First-principles data

H-terminated Ge(111) (one H per surface Ge atom), etch step (*Ge)SiHCl2 + HF(g) → *GeH + SiHCl2F(g) (HF breaking the last Si-Ge back bond), 1.25 nm² cell
functional: r2SCAN+rVV10
zero-point correction to the activation barrier (from the adsorbed state): -0.11 eV
zero-point correction to the transition-state energy (relative to the separated reactants): -0.06 eV
zero-point correction to the adsorption energy before reaction: 0.05 eV
zero-point correction to the reaction energy (from the separated reactants to the separated products): 0.01 eV